DFT results

Q: What does r2SCAN meta-GGA give for a neutral scandium vacancy (site 1 of 3) in YSc3AlN5 (yttrium scandium aluminum nitride) (Cm) (50-atom simulation cell, with respect to the elemental phases)?
A: The formation energy is 9.48 eV.

Q: What does PET-OMAD-S (machine-learned potential) give for the (010) surface of CsI3 (Pnma) (10.2 Å film)?
A: The surface energy is 0.05 J/m².

Task: estimate the GGA-PBEsol result for a neutral Ge vacancy (next to 2 Ge and 2 Si) in Ge2Si (C2/m) (under +0.5% of biaxial strain in the (001) plane ({311} on the underlying cubic axes), 36-atom cell).
Answer: mean outward shift of the defect site's first shell of neighbours -0.247 Å and largest shift of a host atom 0.462 Å

Q: What does GGA-PBE give for an indium-on-gold substitution in ScAuGe (scandium gold germanide) (P6_3mc) (substituted fraction x = 1/12)?
A: The lattice constant a is 4.401 Å, the lattice constant c is 6.862 Å, the mean distance from the doped site to its 7 nearest neighbours is 2.872 Å and the change in volume per atom is 0.853 %.

Task: estimate the GGA-PBE result for a (10-10) slab of Zn (≈12-Å-thick layer) (remark: doubtful).
Answer: height between the outermost atoms 9.723 Å

Task: estimate the r2SCAN meta-GGA result for the (11-20) surface of LiCrSSe (R3m) (7.2 Å film) (remark: doubtful: it includes the strain energy of another functional's geometry).
Answer: surface energy 0.90 J/m²

Task: estimate the SevenNet-l3i5 (machine-learned potential) result for the (100) surface of LaCuOTe (P4/nmm) (film thickness 8.3 Å).
Answer: surface energy 0.54 J/m²

Task: estimate the DFT-LDA result for a neutral indium-on-gallium antisite defect (site 1 of 2) in ordered In0.5GaAl0.5S3 (R3) (30-atom simulation cell, with respect to the elemental phases).
Answer: formation energy 0.20 eV

Task: estimate the PBEsol+D3 result for a sheet of InGaSe2 (Cm) (1 layer) (remark: doubtful).
Answer: electron affinity 3.45 eV

Task: estimate the r2SCAN meta-GGA result for beta-SrSi2 (I41/amd).
Answer: density of states within about 0.2 eV of the Fermi level 0.288 states/eV per atom

Task: estimate the GGA-PBEsol result for a nitrogen-on-oxygen substitution (site 10 of 10) in Ta3VO10 (tantalum vanadium oxide) (Pm) (10% N-doped).
Answer: lattice constant a 3.904 Å, lattice constant b 3.788 Å, lattice constant c 12.72 Å, mean distance from the doped site to its 2 nearest neighbours 1.976 Å and change in volume per atom 0.924 %

Task: estimate the SevenNet-l3i5+D3(BJ) (machine-learned potential) result for a two-dimensional structure of InScTe3 (indium scandium telluride) (Cm) (1-layer slab).
Answer: formation energy -0.64 eV per atom